Computed values

Compound	Case	Method	Result
second saddle point along the reaction coordinate for Ge–Si cleavage by HF2⁻ in water (SiGe modeled as a Ge(OH)F2-SiH3 cluster)	3 further explicit waters, etchant at 1 mol/L, associative path; at this point: Ge-F forms and H transfer	ωB97M-V/SMD//B3LYP-D4	bond order (Wiberg) of the Ge–Si linkage to the departing fragment 0.89; IAO charge on the central Ge atom 1.43 e; IAO partial charge of the leaving silicon atom 0.39 e; Wiberg bond order (WBO) of the forming germanium–fluorine bond 0.23
third transition state in the aqueous oxidation of the Ge-Si bond of Ge(SiH3)(OH)F-SiH3 (a cluster model of SiGe) by HO2⁻	3 further explicit waters, etchant at 1 mol/L, multistep oxidation; at this point: Ge-O forms, O-O breaks and H transfer	ωB97M-V/SMD//B3LYP-D4	bond order (Wiberg) of the Ge–Si linkage to the departing fragment 0.30; IAO charge on the central Ge atom 0.64 e; IAO partial charge of the leaving silicon atom 0.87 e; Wiberg bond order (WBO) of the forming germanium–oxygen bond 0.20